Formula  Symmetry  Case  Method  Remark  Result
V3SiC  Cmcm  -  r²SCAN  -  bulk modulus 230 GPa
In2Te3  P-3m1  -  r²SCAN+rVV10  -  shear modulus 13 GPa; Young's modulus 35 GPa
Zn2Ag13  P-1, no. 2  -  r²SCAN  -  formation energy 0.03 eV/atom
TlPdBa  Pbcm, no. 57  (102) surface plane  r²SCAN  -  work function 2.68 eV
pyrochlore Ni2Hg2SF6  -  -  r²SCAN, with the LDA for the positron  -  positron lifetime in the perfect crystal 158.9 ps
NiCo4Zr5  P4/mmm, no. 123  (001) surface plane  r²SCAN  on the Zr side of (001), next to Zr  energy of H2O's fragments side by side in r2SCAN -3.24 eV
AgUBr6  C2  -  r²SCAN+rVV10  -  shear modulus 8 GPa; Young's modulus 21 GPa
VZnAl2  P4/mmm  (111) surface  BEEF-vdW, on RPBE's structures  -  adsorption energy of H by BEEF-vdW -0.24 eV; adsorption energy of OH by BEEF-vdW -0.96 eV; adsorption energy of H less that of OH by BEEF-vdW 0.72 eV
CuLaSbO  P4/nmm, no. 129  (101) surface plane  r²SCAN  -  work function 3.49 eV
Mn5ZnGa4  P4/mmm  -  r²SCAN  -  density 7.30 g/cm³; energy above competing phases 11 meV/atom; cohesive energy 3.10 eV/atom; states at Fermi level 0.47 per eV per atom
Nb3BaO7N  Cm, no. 8  -  derived from HSE06, and from the study of self-trapping (r²SCAN, with the carrier's self-interaction removed), with any spin-orbit correction  -  calculated band gap, with any spin-orbit shift, less the depth of the self-trapped hole's level 1.31 eV
Al2CoTa3C  Fd-3m, no. 227  (111) surface plane  r²SCAN  -  adsorption energy of H by r2SCAN -1.26 eV
Ti15GaO32  P-4m2, no. 115  -  r²SCANh  -  largest atomic moment 0.17 μB; magnetisation 0.02 T
OsPbBa2O6  C2/m, no. 12  -  r²SCAN  -  largest atomic moment 0.90 μB; magnetisation 0.15 T; size of the spin polarisation at Fermi level 100 %; lead of parallel spins over the best other order 6 meV per magnetic atom
Pd3Ta2Se8  Pbam, no. 55  -  r²SCAN  -  density 7.12 g/cm³; energy above competing phases -47 meV/atom; cohesive energy 4.44 eV/atom
ordered Hf1.5Zr0.5N  C2/m, no. 12  -  r²SCAN  -  volume 15.7 Å³/atom
WAl2O6  P-31m, no. 162  -  a search for hops corrected in HSE06 (with a learned potential, which alone relaxed some or all structures)  -  migration barrier for interstitial H along the easiest path, by HSE06 1.454 eV
Sn3Cd3Sm2  Pmmm, no. 47  (010) surface plane  r²SCAN+rVV10  -  surface energy 0.94 J/m2
Ti2HfO  Cmmm, no. 65  (021) surface plane  r²SCAN  -  adsorption energy of H by r2SCAN -1.309 eV
Ru2TaMg  Fm-3m, no. 225  -  r²SCAN  -  shear modulus 96 GPa; Young's modulus 251 GPa
ordered Mg0.25Hg0.25Cd0.5S  I-42m, no. 121  (102) surface plane  r²SCAN+rVV10  -  surface energy 0.57 J/m2
Ni3Fe7  C2/m, no. 12  He interstitial defect (He_i)  r²SCAN  -  binding energy of one added He atom -4.12 eV; volume that one added He atom takes up 8.5 Å³; change of the cell's net moment with one He atom added -0.40 μB
ordered MgTe0.75Se0.25  P-43m, no. 215  -  HSE  -  complexity factor of the holes in HSE06 1.9; hole mass in HSE06, in the lightest direction 1.00 mₑ; hole mass in HSE06, in the heaviest direction 1.00 mₑ; least vertical distance from the holes' band to the next, near its edge, in HSE06 0.00 eV; assured complexity factor of the holes in HSE06 1.9; assured density-of-states mass of the holes in HSE06 1.54 mₑ
PtTe  R-3m, no. 166  (0001) surface plane  RPA, on RPBE's structures  -  adsorption energy of H in the RPA 0.45 eV
SrSi4O9  P321  -  a search for hops corrected in HSE06 (with a learned potential, which alone relaxed some or all structures)  here with no correction for the supercell's size  migration barrier for interstitial Cu along the easiest path, by HSE06 1.171 eV
NbMg31C48  Cm, no. 8  -  r²SCANh  -  formation energy 0.14 eV/atom
HgAg2SiO4  I-4, no. 82  (100) surface plane  r²SCAN  perhaps lowered by a distortion  surface energy 0.43 J/m2
AsTeSe  C2/m  -  r²SCAN  -  density 5.21 g/cm³; cohesive energy 2.59 eV/atom
Cu2KAsS3  P-1, no. 2  (010) surface plane  r²SCAN  -  ionization potential 4.98 eV
Li2GeVO5  P4/nmm, no. 129  -  r²SCAN  -  bulk modulus 104 GPa
GdSeF  P4/nmm, no. 129  -  r²SCAN  -  bulk modulus 98 GPa
Co4YB  P6/mmm, no. 191  -  r²SCAN  -  shear modulus 77 GPa; Young's modulus 200 GPa